Simulation summary

| compound | experiment | method | a-axis length [Å] | density [g cm⁻³] | mean nearest-neighbor separation [Å] |
|---|---|---|---|---|---|
| D03 Cu₃Al | a = 5.832 Å (Fe3Al type (D0_3)) | DFT (PBEsol) | 5.786 | 7.461 | 2.506 |